[r²SCAN] CaAg2Ga2 (P4/nmm): unscreened plasma energy of free electrons = 6.32 eV, least unscreened plasma energy over polarisations = 5.66 eV, lowest plasmon = 11.16 eV, plasmonic quality −ε1/ε2 at 633 nm = 1.7, sunlight absorbed by an opaque piece = 23 %, daylight through a 10 nm film = 38 %
[r²SCAN] CoFeScZr (F4̄3m): volume = 15.8 Å³/atom